| compound | space group | theory | average volume per atom [A^3/atom] |
|---|---|---|---|
| CaLaIrCu | P3m1 | PET-OMat-S (machine-learned potential) | 24.7 |